Calculated properties

[r2SCAN+rVV10] slab of Ge(111) whose top-layer atoms are each capped with one H, etch step (*Ge)GeH2Cl + HF(g) → *GeH + GeH2ClF(g) (HF breaking the last Ge-Ge back bond), 1.25 nm² slab model (remark: its k-points omit Γ, so the gap may be too wide): lowest unoccupied level of the slab (after the step, with any gaseous product gone, relative to vacuum) = -3.20 eV